First-principles data

DFT (r2SCAN) gives CuCrZrS4 [Cm] an incompressibility of 64 GPa.
r2SCAN shifted to the HSE06 gap gives AcCl2NaO [P4/nmm, no. 129] a lowest photon energy with direct absorption coefficient α_dir ≥ 1 μm⁻¹ of 6.23 eV, a calculated absorption edge offset above E_g of 0.35 eV, a lowest photon energy with direct absorption coefficient α_dir ≥ 10 μm⁻¹ of 7.18 eV, an optical absorption coefficient for vertical transitions at a wavelength of 589 nm of 0.00 per μm and an ideal solar cell efficiency for a 0.5 μm thick absorber with direct absorption only of 0.0 %.
r2SCAN+U predicts that AlGaMnO4 [Cmcm, no. 63] has an elastic tensor component C44 of 38.2 GPa, an elastic tensor component C55 of 21.0 GPa and an elastic tensor component C66 of 53.6 GPa.
hybrid DFT (HSE06) predicts that magnesium disulfate (MgS2O7) [P-1, no. 2] has a calculated lowest direct bandgap of 7.87 eV and a calculated band gap in the presence of spin-orbit coupling of 7.87 eV.
DFT (r2SCAN) predicts that Cu2Rh3Y [P6/mmm, no. 191] has an elastic shear modulus of 67.1 GPa, a Young's modulus E of 178 GPa, a Poisson ratio of 0.32, a crystallographic density D_x of 9.18 g/cm3, a bulk modulus (K) of 167 GPa and a universal elastic anisotropy (A_U) of 0.06.
DFT (r2SCAN) predicts that ZrPSe [Immm] has a density of states at the Fermi level of 0.12 per eV per atom.
DFT (r2SCAN) gives PuRhAsH [P4/nmm] a Fermi-level density of states g(E_F) in the presence of SOC of 0.63 per eV per atom.
DFT (r2SCAN) predicts that BaCa3Au4 [P4/mmm] has an avg. Bader charge (Ba) of 1.17 e, an avg. Bader charge (Ca) of 1.39 e and an avg. Bader charge (Au) of -1.34 e.
DFT (r2SCAN) gives NiRhSi [P4/nmm, no. 129] a reflectivity (450 nm) of 46 %, a reflectivity (550 nm) of 47 %, a reflectivity (633 nm) of 46 % and a reflectivity (650 nm) of 46 %.
DFT (r2SCAN) predicts that Ge2Pd6Si [P-62m, no. 189] has a mean atomic volume of 14.7 Å3/atom.
DFT (r2SCAN) predicts that Ag8Al2Zn [C2/m, no. 12] has a modulus of the aluminum nuclear quadrupole coupling e²Qq/h of 2.11 MHz and a highest nuclear quadrupole resonance frequency of aluminum of 0.633 MHz.
r2SCAN shifted to the HSE06 gap gives germanium(II) selenide (GeSe) [Pmmn, no. 59] a calculated absorption edge offset above E_g of 0.20 eV, a lowest photon energy with direct absorption coefficient α_dir ≥ 10 μm⁻¹ of 1.28 eV, an optical absorption coefficient for vertical transitions at a wavelength of 589 nm of 69 per μm and an ideal solar cell efficiency for a 0.5 μm thick absorber with direct absorption only of 10.3 %.